Simulation summary

formula	symmetry	theory	remark	ΔH_mix relative to ZrRuFeSn (P-43m) and ZrOsFeSn (P-43m) [meV atom⁻¹]
Zr4OsRu3Fe4Sn4	P-43m	OFR2	doubtful: it includes the strain energy of another functional's geometry	1.370